Ga_Co defect 0.1 Å beneath the Co/Si-terminated (100) surface of CoSi | BEEF-vdW on rescaled rev-vdW-DF2 geometries (remark: the same calculation in rev-vdW-DF2 missed its lab check on pure metals) | segregation energy E_seg with respect to the same type of site at a depth of 4.3 Å (negative if this site is favoured) -2.19 eV
GaN (space group F-43m, no. 216), interstitial Na at the intrinsic stacking fault on (111), q = +1 | HSE06 on r2SCAN geometries (remark: not checked against measurements) | minimum segregation energy over sites in the planar fault, for the side of the polar fault on which the defect has the lower energy, negative if bound to the fault -0.830 eV
SiC (space group P6_3mc, no. 186), V on Si's site at the single Shockley stacking fault (3,1) on (0001), 4H, Zhdanov sequence towards the Si face, q = +1 | r2SCAN (VASP) (remark: not checked against measurements; uncertain by about 0.005 eV from the potential step across the fault) | energy change on moving the guest from a bulk cubic site on its lower-energy side of the polar fault to the site nearest the fault plane (negative if bound) 0.041 eV | energy change on moving the guest from a bulk cubic site on its lower-energy side of the polar fault to the lowest-energy site near the fault (negative if bound) 0.005 eV
Cu (space group Fm-3m), Bi on Cu's site at the intrinsic stacking fault on (111) | PBEsol on r2SCAN geometries (remark: not checked against measurements) | E_seg at the site nearest the fault plane, negative for binding -0.136 eV
ZnTe (space group F-43m, no. 216), Na on Zn's site at the intrinsic stacking fault on (111), q = -1 | PBEsol on r2SCAN geometries (remark: not checked against measurements) | dopant segregation energy at the site closest to the fault plane, taken from the side of the polar fault with the lower dopant energy, negative values meaning segregation is favored -0.046 eV
Rh (space group Fm-3m, no. 225), La on Rh's site at the top of the slip by 1/6[11-2] on (111) | RPBE on r2SCAN geometries (remark: not checked against measurements) | E_seg at the site nearest the fault plane, negative for binding -0.422 eV
Ru (space group P6_3/mmc, no. 194), V on Ru's site at the I1 stacking fault on (0001) | PBEsol on r2SCAN geometries (remark: not checked against measurements; the reference site may not be converged) | E_seg at the site nearest the fault plane, negative for binding -0.020 eV | E_seg at the most stable site near the fault, negative for binding -0.025 eV
CdTe (space group F-43m, no. 216), interstitial H at the intrinsic stacking fault on (111), q = +1 | PBEsol on r2SCAN geometries (remark: not checked against measurements) | minimum segregation energy over sites in the planar fault, for the side of the polar fault on which the defect has the lower energy, negative if bound to the fault -0.023 eV
GaAs (space group F-43m, no. 216), Si on As's site at the coherent twin boundary on (111), rotation twin, q = -1 | r2SCAN (VASP) (remark: not checked against measurements; uncertain by about 0.005 eV from the potential step across the fault) | dopant segregation energy at the site closest to the fault plane, taken from the side of the polar fault with the lower dopant energy, negative values meaning segregation is favored 0.020 eV | minimum segregation energy over sites near the planar fault, for the side of the polar fault on which the defect has the lower energy, negative if bound to the fault -0.001 eV
InN (space group P6_3mc, no. 186), Sb on N's site at the inversion domain boundary of the type IDB* on (10-10), q = 0 | PBEsol on r2SCAN geometries (remark: not checked against measurements) | E_seg at the site nearest the fault plane, negative for binding 0.104 eV | E_seg at the most stable site near the fault, negative for binding -0.022 eV
W (space group Im-3m, no. 229), Cd on W's site at the top of the slip by 1/2[11-1] on (112) | r2SCAN (remark: not checked against measurements; the reference site may not be converged) | E_seg at the site nearest the fault plane, negative for binding -1.043 eV
AlN (space group P63mc), Sb on Al's site at the prismatic stacking fault on (11-20), with a shift of 1/2[1-101], charge 0 | PBEsol on r2SCAN geometries (remark: not checked against measurements) | E_seg at the site nearest the fault plane, negative for binding -1.429 eV
BN (space group F-43m, no. 216), N vacancy at the coherent twin boundary on (111), rotation twin, q = +1 | HSE06 on r2SCAN geometries (remark: not checked against measurements) | dopant segregation energy at the site closest to the fault plane, taken from the side of the polar fault with the lower dopant energy, negative values meaning segregation is favored 0.175 eV | minimum segregation energy over sites near the planar fault, for the side of the polar fault on which the defect has the lower energy, negative if bound to the fault 0.045 eV
B_Ti in C49-TiSi2(021) (Si termination, site depth 1.0 Å), axes a < c < b, B relaxes off the site | RPBE on rescaled rev-vdW-DF2 geometries (remark: the same calculation in rev-vdW-DF2 missed its lab check on pure metals; the real surface would probably be partly covered by its own adatoms; a host atom moved far off its site; metastable, as a structure with a displaced host atom lies lower; reference state: a host atom moved far off its site) | segregation energy E_seg with respect to the same type of site at a depth of 4.5 Å (negative if this site is favoured) -0.96 eV
Nb (space group Im-3m, no. 229), La on Nb's site at the coherent twin boundary on (112), after a lateral shift from the ideal structure | RPBE on r2SCAN geometries (remark: not checked against measurements) | E_seg at the site nearest the fault plane, negative for binding -0.116 eV
Mo (space group Im-3m, no. 229), Fe on Mo's site at the top of the slip by 1/2[11-1] on (112) | PBEsol on r2SCAN geometries (remark: not checked against measurements) | E_seg at the site nearest the fault plane, negative for binding -0.501 eV